{"compound": "W", "space_group": "Im-3m", "system": "free-standing 0.94 nm diameter [111] nanowire, 12 atoms per repeat, 300 K, current along the wire", "method": "PBEsol on rescaled r2SCAN geometries", "remark": "not checked against measurements", "ballistic conductance G_b [G₀]": 10.6, "ballistic Landauer conductance per cross-sectional area G/A [×10¹⁵ S/m²]": 1.19, "ballistic conductance per area normalized to the bulk value": 1.25, "conductivity ratio σ/σ_bulk assuming equal, constant relaxation times": 0.692}
{"compound": "scandium trialuminide", "space_group": "Pm-3m, cubic", "system": "freestanding NW (wire axis ∥ [110], D = 0.47 nm), longitudinal transport at 300 K, one 6-atom Al4Sc2 unit per period", "method": "r²SCAN", "remark": "not checked against measurements; another spin state competes", "ballistic conductance at -0.2 eV relative to the Fermi level [G₀]": 1.97, "ballistic conductance at -0.1 eV relative to the Fermi level [G₀]": 2.00, "ballistic conductance at +0.1 eV relative to the Fermi level [G₀]": 2.82, "ballistic conductance at +0.2 eV relative to the Fermi level [G₀]": 2.56}
{"compound": "platinum silicide", "space_group": "Pnma, orthorhombic", "system": "freestanding NW (wire axis ∥ [010], D = 0.57 nm), longitudinal transport at 300 K, one 6-atom Pt3Si3 unit per period", "method": "PBEsol + non-self-consistent spin-orbit coupling on rescaled r2SCAN geometries", "remark": "not checked against measurements; run without spin, though it may be magnetic", "ballistic conductance at -0.2 eV relative to the Fermi level [G₀]": 2.97, "ballistic conductance at -0.1 eV relative to the Fermi level [G₀]": 3.36, "ballistic conductance at +0.1 eV relative to the Fermi level [G₀]": 2.13, "ballistic conductance at +0.2 eV relative to the Fermi level [G₀]": 1.82}
{"compound": "ruthenium aluminide", "space_group": "Pm-3m, cubic", "system": "freestanding NW (wire axis ∥ [100], D = 0.58 nm), longitudinal transport at 300 K, one 6-atom Al3Ru3 unit per period", "method": "r²SCAN", "remark": "not checked against measurements; magnetic here, unlike the bulk, perhaps spuriously", "ballistic conductance G_b [G₀]": 4.82, "ballistic Landauer conductance per cross-sectional area G/A [×10¹⁵ S/m²]": 1.40, "ballistic conductance per area normalized to the bulk value": 1.10, "conductivity ratio σ/σ_bulk assuming equal, constant relaxation times": 0.967, "majority-spin fraction of the ballistic conductance [%]": 41}
{"compound": "rhodium", "space_group": "Fm-3m, cubic", "system": "freestanding NW (wire axis ∥ [100], D = 0.64 nm), temperature 300 K, axial current flow, 9 atoms in the 1D unit cell", "method": "PBEsol + non-self-consistent spin-orbit coupling on rescaled r2SCAN geometries", "remark": "not checked against measurements; functionals differ widely on its moments; very sensitive to the Fermi level", "ballistic conductance G_b [G₀]": 2.86, "ballistic Landauer conductance per cross-sectional area G/A [×10¹⁵ S/m²]": 0.690, "ballistic conductance per area normalized to the bulk value": 0.294, "conductivity ratio σ/σ_bulk assuming equal, constant relaxation times": 0.0499}
{"compound": "gold", "space_group": "Fm-3m, cubic", "system": "freestanding NW (wire axis ∥ [110], D = 1.04 nm), temperature 300 K, axial current flow, 14 atoms in the 1D unit cell", "method": "r²SCAN", "remark": "not checked against measurements", "ballistic conductance G_b [G₀]": 11.1, "ballistic Landauer conductance per cross-sectional area G/A [×10¹⁵ S/m²]": 1.02, "ballistic conductance per area normalized to the bulk value": 1.13, "conductivity ratio σ/σ_bulk assuming equal, constant relaxation times": 1.06}
{"compound": "nickel disilicide", "space_group": "Fm-3m, cubic", "system": "freestanding NW (wire axis ∥ [100], D = 0.86 nm), longitudinal transport at 300 K, one 24-atom Ni8Si16 unit per period", "method": "RPBE on rescaled r2SCAN geometries", "remark": "not checked against measurements; run without spin, though it may be magnetic", "ballistic conductance G_b [G₀]": 6.16, "ballistic Landauer conductance per cross-sectional area G/A [×10¹⁵ S/m²]": 0.795, "ballistic conductance per area normalized to the bulk value": 1.40, "conductivity ratio σ/σ_bulk assuming equal, constant relaxation times": 0.697}
{"compound": "Pd2Si", "space_group": "P-62m", "system": "free-standing 0.79 nm diameter [0001] nanowire, 12 atoms per repeat, as Pd8Si4, 300 K, current along the wire", "method": "r²SCAN", "remark": "not checked against measurements; very sensitive to the Fermi level", "ballistic conductance at -0.2 eV relative to the Fermi level [G₀]": 2.45, "ballistic conductance at -0.1 eV relative to the Fermi level [G₀]": 2.91, "ballistic conductance at +0.1 eV relative to the Fermi level [G₀]": 1.40, "ballistic conductance at +0.2 eV relative to the Fermi level [G₀]": 1.02}